Simulation summary

With HSE06@PBE, we obtain for LuTa3O9 (space group P21/m) (-0.75% biaxial strain in the (100) plane) a calculated minimum vertical band gap of 5.489 eV.